Calculations on K2InAs (space group P63/mmc) with PET-MAD-S 1.6 (machine-learned potential) (remark: without LO-TO splitting) yield a highest zone-center phonon of 134 cm-1.